Computed values

[OFR2] RuCuAl4 [I4/mmm], neutral Al-on-Ru antisite, 24-atom cell, from the pure elements (remark: doubtful: it includes the strain energy of another functional's geometry): defect formation energy = 2.61 eV
[r²SCAN] SrBPO₅ (strontium borophosphate) [P3₁21, #152], neutral H interstitial (Hᵢ), pure-element reservoirs, 24-atom supercell: defect formation energy = 2.85 eV
[WC] MgPt₂Si₂ [C2/m, #12], neutral C interstitial (Cᵢ), pure-element reservoirs, 30-atom supercell (remark: doubtful: it includes the strain energy of another functional's geometry): defect formation energy = 2.74 eV
[GGA-PBEsol] Y₂ScAu₂ [P4/mbm, #127], neutral O interstitial (Oᵢ), pure-element reservoirs, 30-atom supercell: defect formation energy = -5.97 eV
[PET-OMat-S (machine-learned potential)] Y₄GeSnSe₂ [I-4m2, #119], neutral Se-on-Ge antisite (Se_Ge), pure-element reservoirs, 32-atom supercell: defect formation energy = -1.91 eV
[SevenNet-0 (machine-learned potential)] La2Pd3AuP4 [P-4m2], neutral Au-on-Pd antisite (4-fold site), 40-atom cell, from the pure elements: defect formation energy = 0.72 eV
[r²SCAN] ZrTi₃N [Pm-3m, #221], neutral Ti vacancy (V_Ti), pure-element reservoirs, 40-atom supercell (remark: doubtful): defect formation energy = 3.38 eV
[PET-MAD-S 1.6 (machine-learned potential)] TiRhP [P31m, #157], neutral Rh-on-Ti antisite (Rh_Ti), pure-element reservoirs, 27-atom supercell: defect formation energy = 1.65 eV
[GGA-PBEsol] Mg3Au2Zn2 [Cmmm], neutral Au-on-Zn antisite, 28-atom cell, from the pure elements: defect formation energy = -0.79 eV
[DFT-LDA] GeSi2C2Sn [P63mc], neutral Sn-on-Ge antisite, 36-atom cell, from the pure elements (remark: doubtful: it includes the strain energy of another functional's geometry): defect formation energy = 1.37 eV
[MS-B86bl] In₂Al₄N₃P₃ [P1, #1], neutral In-on-Al antisite (In_Al) (site 1 of 4), pure-element reservoirs, 24-atom supercell (remark: doubtful: it includes the strain energy of another functional's geometry): defect formation energy = 2.45 eV
[r²SCAN] TaW₈ [I4/mmm, #139], neutral Ta-on-W antisite (Ta_W) (next to 8 W), Ta-rich case, periodic cell with 27 atoms: defect formation energy = -0.42 eV